First-principles data

Calculations on Ba2CaS3 (P-3m1) with DFT (PBEsol) yield an elastic stiffness constant C33 of 82.94 GPa, an elastic stiffness constant C44 of 38.36 GPa, a ν (Hill average) of 0.261, a polycrystalline longitudinal sound velocity of 4.703 km s⁻¹, a shear sound speed (polycrystalline) of 2.673 km s⁻¹ and a Debye temperature from elastic wave velocities of 289.9 K.

Calculations on ordered Ba0.5Ca0.5O (#123) with DFT (PBEsol) yield an elastic stiffness constant C33 of 166.0 GPa, an elastic stiffness constant C44 of 46.33 GPa, a ν (Hill average) of 0.270, a polycrystalline longitudinal sound velocity of 5.595 km s⁻¹, a shear sound speed (polycrystalline) of 3.141 km s⁻¹ and a Debye temperature from elastic wave velocities of 399.9 K.

Calculations on ordered Al0.5Ga0.5N (#156) with r2SCAN meta-GGA yield an elastic stiffness constant C33 of 402.9 GPa, an elastic stiffness constant C44 of 107.2 GPa, a ν (Hill average) of 0.251, a Vickers hardness (empirical model) of 18.50 GPa, a polycrystalline longitudinal sound velocity of 8.807 km s⁻¹ and a shear sound speed (polycrystalline) of 5.082 km s⁻¹.

Calculations on C3Hf2OZr2 (#166) (at 15 gigapascals) with HSE06 hybrid DFT yield an elastic stiffness constant C33 of 494.1 GPa, an elastic stiffness constant C44 of 210.0 GPa, a ν (Hill average) of 0.225, a polycrystalline longitudinal sound velocity of 7.304 km s⁻¹, a shear sound speed (polycrystalline) of 4.353 km s⁻¹ and a Debye temperature from elastic wave velocities of 630.1 K.